V3CS2 (R-3m) / DFT (PBEsol) / atomic volume: 11 Å^3/atom
In2Ge2S3 (R3m) / r2SCAN+rVV10 / atomic volume: 24 Å^3/atom
HfInZnN3 (P6_3mc) / r2SCAN meta-GGA / atomic volume: 13 Å^3/atom
Sb3Te7 (C2) / r2SCAN+rVV10 / atomic volume: 33 Å^3/atom
Cu4BiO3 (P2_1/c) / r2SCAN+rVV10 / atomic volume: 13 Å^3/atom
Au5Pt4P (Cmcm) / r2SCAN meta-GGA / atomic volume: 16 Å^3/atom
SnLi4Te4 (Pnma) / HSEsol / atomic volume: 28 Å^3/atom
RuAlO3 (R32) / r2SCAN meta-GGA / atomic volume: 9 Å^3/atom